NiAsTe (space group #31)
functional: SevenNet-l3i5 (machine-learned potential)
K_0: 90 GPa

intermetallic Ir2CuAl (space group #225)
functional: HSEsol
K_0: 267 GPa

intermetallic BaPdAlGa (space group #160)
functional: GGA-PBEsol
K_0: 57 GPa

Ge3Pb5 (space group #215)
functional: PET-OMAD-S (machine-learned potential)
K_0: 37 GPa